Computed values

With r²SCAN, we obtain for the (10-3) surface of Ca2B2O5 [P21/c] (ending in O (out of CaBO4) over CaBO3 (out of CaBO4) and CaBO, from the bulk band edges) an electron affinity of 0.66 eV.
With r²SCAN, we obtain for the (011) surface of Sr2InIrO6 [P21/c] (ending in 2 In over O, from the bulk band edges) an electron affinity of 4.59 eV.
With r2SCAN+rVV10, we obtain for the (001) surface of tetragonal In2TeS2 [I4_1md] (outermost layer half a layer of In, subsurface 2 S, from the bulk band edges) an electron affinity of 4.13 eV.
With HSE06, we obtain for the (101) surface of tetragonal AgBSe2 [I-42d] (outermost layer Ag, subsurface Se, from the bulk band edges) an electron affinity of 2.61 eV.
With HSE06, we obtain for the (110) surface of KInP2O7 [P21/c] (ending in O over half a plane of K2O2 and K, from the bulk band edges) an electron affinity of 2.04 eV.
Calculations on the (10-10) surface of LiEu4(CN2)3I3 [P63/mmc] (ending in Eu over EuN4, from the bulk band edges) with r²SCAN yield an electron affinity of 1.55 eV.
With HSE06, we obtain for the (010) surface of Sr3O2(AsO4) [Cmc21] (ending in 2 O over O, As and 3 Sr, from the bulk band edges) an electron affinity of 4.60 eV.
Calculations on the (101) surface of orthorhombic La3GaOS5 [Pnma] (outermost layer LaGaS2, subsurface S, from the bulk band edges) with HSE06 yield an electron affinity of 4.15 eV.
With HSE06, we obtain for the (010) surface of NaHgPO4 [Cmcm] (ending in half a plane of O over Hg, from the bulk band edges) an electron affinity of 4.45 eV.
Calculations on the (001) surface of C2H5KN3O3PS2 [P-1] (ending in H over HS, from the bulk band edges) with r2SCAN+rVV10 yield an electron affinity of 1.90 eV.
With r2SCAN+rVV10, we obtain for the (01-12) surface of rhombohedral Na2Hf(OH)6 [R-3] (outermost layer H, subsurface O and Na, from the bulk band edges) an electron affinity of 0.31 eV.
With r²SCAN, we obtain for the (001) surface of orthorhombic Cd3(BO3)2 [Pnnm] (outermost layer Cd, subsurface 2 O, from the bulk band edges) an electron affinity of 3.13 eV.